## intermediate of the gas-phase ligand exchange Ta((CH3)3CN)(N(CH3)2)3 + AlH(CH3)2 → TaH((CH3)3CN)(N(CH3)2)2 + Al(N(CH3)2)(CH3)2, in the singlet state, with the new bonds and those yet to be cleaved
PBE0-D3(BJ)//ωB97X-D3(BJ) results
remark: not checked against measurements
H(298 K) − ΣH(free reactants, 298 K): -151.8 kJ/mol